Computed values

Ca3Au8Bi (R3m) by r²SCAN => average Bader charge of Ca 1.45 e, average Bader charge of Au -0.54 e, average Bader charge of Bi -0.05 e
CrAm2TaO6 (C2/m) by r2SCAN+U => average Bader charge of Cr 1.85 e, average Bader charge of Am 1.68 e, average Bader charge of Ta 2.84 e, average Bader charge of O -1.34 e
C20H39N5O7 (P1) by r2SCAN+rVV10 => average Bader charge of C 0.54 e, average Bader charge of H 0.10 e, average Bader charge of O -1.26 e, average Bader charge of N -1.23 e
Tl2AsHS4 (P1) by r2SCAN+rVV10 => average Bader charge of Tl 0.63 e, average Bader charge of As 1.14 e, average Bader charge of H 0.07 e, average Bader charge of S -0.62 e
Hf3RhCu2Al3 (P-62m) by r²SCAN => average Bader charge of Hf 1.52 e, average Bader charge of Rh -3.66 e, average Bader charge of Cu -2.36 e, average Bader charge of Al 1.27 e
CaHf4Ir5 (P4/mmm) by r²SCAN => average Bader charge of Ca 1.35 e, average Bader charge of Hf 1.80 e, average Bader charge of Ir -1.71 e
Y2C (P-3m1) by r2SCAN+rVV10 => average Bader charge of Y 1.24 e, average Bader charge of C -2.38 e
Ti3SbS8 (R-3m) by r2SCAN+rVV10 => average Bader charge of Ti 1.87 e, average Bader charge of Sb 1.61 e, average Bader charge of S -0.90 e
Mg4RhZn (I4/mcm) by r²SCAN => average Bader charge of Mg 1.33 e, average Bader charge of Rh -3.59 e, average Bader charge of Zn -1.72 e
Pd14PtBi (Amm2) by r²SCAN => average Bader charge of Pd -0.03 e, average Bader charge of Pt -0.37 e, average Bader charge of Bi 0.84 e
NH4Cu(HSeO3)2Cl (Pnma) by r2SCAN+U => average Bader charge of N -1.17 e, average Bader charge of H 0.55 e, average Bader charge of Cu 1.26 e, average Bader charge of Se 2.10 e, average Bader charge of Cl -0.77 e, average Bader charge of O -1.14 e
LaMg2Ge (P4/mmm) by r²SCAN => average Bader charge of La 1.04 e, average Bader charge of Mg 0.51 e, average Bader charge of Ge -2.07 e